Simulation summary

Within r2SCAN+rVV10, monoclinic (P21/c) ZrO2 with Tm on 12.5% of the cation sites and compensating vacancies on 3.12% of the O sites (stress-free, one quasi-random Zr28Tm4O62 cell) is found to have an average effective coordination number of Tm of 6.8, an average bond length lav of Tm of 2.256 Å, an average effective coordination number of Zr of 6.4, an average bond length lav of Zr of 2.132 Å, an average effective coordination number of O of 3.4 and an average bond length lav of O of 2.145 Å.